According to r2SCAN, W on Si's site near the interface of SiO2 on Si(001) (model 3) (at a depth of 1.4 Å in amorphous SiO2 from interface 2, 4-fold coordinated by O) (remark: one site in one model; includes a wider rearrangement of the stack; the same calculation in HSE06 missed its lab check) has a defect effective U parameter centered on charge state 0 of 1.52 eV.